DFT results

Compound & Symmetry & System & Theory & Remark & Result \\
\hline
HgTi₂I₂Br₂ & C2/m, #12 & - & PET-OMAD-S (machine-learned potential) & - & volume 29.4 Å³ per atom \\
Cr3Si-type PtTa₃ & - & - & DFT (r2SCAN) & - & lattice constant a 5.164 Å; density 17.80 g/cm³; mean distance to the nearest neighbour 2.658 Å \\
TiAs & P63/mmc & +1.5% uniaxial strain along [11-20] & hybrid DFT (HSE06) & - & calculated band gap 0.00 eV \\
Ga₂IrSc & Cmcm, #63 & at 3 GPa & hybrid DFT (HSE06) & without LO-TO splitting & highest zone-center phonon frequency 241 cm⁻¹ \\
Y₃MgO & Pm3̄m, #221 & - & hybrid DFT (HSE06) & - & bulk modulus 74 GPa \\
ordered SiTe₁.₅S₀.₅ & Cm, #8 & - & optPBE-vdW & - & volume 34.7 Å³ per atom \\
dititanium carbide & P4₂/mnm, #136 & - & MACE-MPA-0 (machine-learned potential) & - & volume 13.0 Å³ per atom \\
ilmenite-type magnesium metagermanate & R3̄, #148 & +1% [0001] uniaxial strain & PET-OMat-S (machine-learned potential) & - & mean lattice thermal conductivity at 300 K 11.16 W/(m K); lattice thermal conductivity across the c axis at 300 K 12.06 W/(m K); lattice thermal conductivity along the c axis at 300 K 9.353 W/(m K); mean lattice thermal conductivity at 300 K with a single isotope of each element 11.40 W/(m K) \\
Co₂NiSiGe & P6̄m2, #187 & - & AM05 & - & calculated band gap 0.00 eV \\
ordered InSb₀.₂₅P₀.₇₅ & P4̄3m, #215 & - & DFT (PBEsol) & - & bulk modulus 58 GPa \\
Nb2Fe & I4/mcm & - & DFT (PBEsol) & - & density of states within about 0.2 eV of the Fermi level 1.099 states/eV per atom; shear modulus (Hill average) 56.46 GPa; Young's modulus (Hill average) 155.6 GPa; elastic constant C11 290.4 GPa; elastic constant C12 192.7 GPa; elastic constant C13 160.3 GPa \\
Bi₄O₄TeSe & Cmmm, #65 & - & rMS-RPBEl & - & volume 19.8 Å³ per atom \\
LaPdInGa2 & I-4m2 & - & hybrid DFT (HSE06) & - & formation energy -0.78 eV per atom \\
Li₄NI & P4/nmm, #129 & - & r²SCAN+D3(BJ) & - & mean electron effective mass 0.31 electron masses \\
α-tungsten hexachloride & - & at 4 GPa & rev-vdW-DF2 & - & calculated smallest direct gap 1.320 eV \\
Ir₆TiHfSc₄ & C2/m, #12 & under biaxial strain of +0.5% in the (100) plane & PET-OMat-S (machine-learned potential) & - & volume 16.8 Å³ per atom \\